DFT results

* InGa5P3Sb2As (Pm): DFT-PBEsol mean distance from As to its 4 nearest neighbours 2.512 Å, mean distance from Sb to its 4 nearest neighbours 2.605 Å
* In2Al3As3P2 (Imm2): DFT-PBEsol mean distance from As to its 4 nearest neighbours 2.530 Å
* Al6PSb4As (Pm): DFT-r2SCAN mean distance from As to its 4 nearest neighbours 2.512 Å, mean distance from Sb to its 4 nearest neighbours 2.647 Å
* In3Ga3As2P3Sb (Pm): DFT-PBE mean distance from As to its 4 nearest neighbours 2.585 Å, mean distance from P to its 4 nearest neighbours 2.520 Å
* Ga5N2Sb2As (C2): DFT-PBEsol mean distance from As to its 4 nearest neighbours 2.492 Å, mean distance from Sb to its 4 nearest neighbours 2.603 Å
* In4Ga2AsP2Sb3 (P1): DFT-PBEsol mean distance from As to its 4 nearest neighbours 2.605 Å
* Al4AsP2Sb (Cm): DFT-PBE mean distance from As to its 4 nearest neighbours 2.500 Å, mean distance from P to its 4 nearest neighbours 2.411 Å
* Cd2AsP3 (C2): DFT-PBEsol mean distance from As to its 4 nearest neighbours 2.523 Å, mean distance from P to its 4 nearest neighbours 2.420 Å
* In3Ga3As2P4 (Cm): DFT-PBEsol mean distance from As to its 4 nearest neighbours 2.535 Å, mean distance from P to its 4 nearest neighbours 2.460 Å